Simulation summary

Compound, Space group, Method, Effective mass of electrons [mₑ]
CdZnSiO4, I2_12_12_1, DFT (LDA), 0.32
Rb2PdHgI6, I4/mmm, DFT-PBE, 0.40
WS2, P6_3/mmc, GLLB-SC, 0.52
MnCdV2O7, C2, r2SCAN+rVV10, 1.93